We ran Stillinger-Weber (force field) on orthorhombic ordered Cd0.5Hg0.25Zn0.25Se0.25S0.75 (Pmm2) and found that its atomic volume is 24.4 Å³/atom.

When monoclinic AsGaNa (C2/m) is calculated with M06-SX, the atomic volume is 23.0 Å³/atom.

When monoclinic Al2As2InP (Cm) is calculated with HSE06, the atomic volume is 23.8 Å³/atom.

We ran r²SCAN on orthorhombic AlCo9Ga2 (Immm) and found that its atomic volume is 11.4 Å³/atom.